| Compound | System | Theory | Remark | Result |
|---|---|---|---|---|
| two-atom system of uncharged Ar and Ga in free space | lowest-lying state found, measured from the free-atom dissociation limit | scalar-relativistic Hartree-Fock | not checked against measurements | E_int at R = 0.2 Å 10447.3 eV; E_int at R = 0.25 Å 6429.9 eV; E_int at R = 0.3 Å 4143.2 eV; E_int at R = 0.35 Å 2807.5 eV; E_int at R = 0.4 Å 1992.7 eV; E_int at R = 0.45 Å 1467.1 eV |
| an isolated pair of neutral Ne and Cl atoms | lowest electronic state found, relative to the separate atoms | scalar-relativistic MP2 | not checked against measurements | E_int at R = 1.6 Å 4.492 eV; E_int at R = 1.8 Å 2.128 eV; E_int at R = 2 Å 0.979 eV; E_int at R = 2.2 Å 0.435 eV; E_int at R = 2.4 Å 0.182 eV; E_int at R = 2.6 Å 0.069 eV |
| two-atom system of uncharged Tc and Bi in free space | lowest-lying state found, measured from the free-atom dissociation limit | scalar-relativistic r2SCAN | not checked against measurements | E_int at R = 0.9 Å 480.7 eV; E_int at R = 1 Å 307.6 eV; E_int at R = 1.1 Å 201.5 eV |
| two-atom system of uncharged B and Mg in free space | lowest-lying state found, measured from the free-atom dissociation limit | scalar-relativistic CCSD(T) | not checked against measurements | E_int at R = 2.2 Å -0.285 eV |
| two-atom system of uncharged Co and As in free space | lowest-lying state found, measured from the free-atom dissociation limit | scalar-relativistic ωB97M-V | not checked against measurements | E_int at R = 0.6 Å 781.7 eV; E_int at R = 0.7 Å 460.2 eV; E_int at R = 0.8 Å 274.1 eV; E_int at R = 0.9 Å 165.1 eV; E_int at R = 1 Å 98.80 eV; E_int at R = 1.1 Å 59.94 eV |
| an isolated pair of neutral Be and Zn atoms | lowest electronic state found, relative to the separate atoms | scalar-relativistic ωB97M-V | not checked against measurements | E_int at R = 0.1 Å 8512.7 eV; E_int at R = 0.125 Å 5930.1 eV; E_int at R = 0.15 Å 4313.4 eV; E_int at R = 0.2 Å 2460.5 eV; E_int at R = 0.25 Å 1510.4 eV; E_int at R = 0.3 Å 987.9 eV |
| two-atom system of uncharged Ni and Sb in free space | lowest-lying state found, measured from the free-atom dissociation limit | scalar-relativistic MP2 | not checked against measurements | E_int at R = 1.3 Å 36.49 eV; E_int at R = 1.4 Å 21.95 eV; E_int at R = 2 Å -0.887 eV; E_int at R = 2.2 Å -1.784 eV |
| two-atom system of uncharged N and Se in free space | lowest-lying state found, measured from the free-atom dissociation limit | scalar-relativistic LDA | not checked against measurements | E_int at R = 0.125 Å 11194.7 eV; E_int at R = 0.15 Å 8053.8 eV; E_int at R = 0.2 Å 4604.1 eV; E_int at R = 0.25 Å 2929.9 eV; E_int at R = 0.3 Å 1991.6 eV; E_int at R = 0.35 Å 1361.6 eV |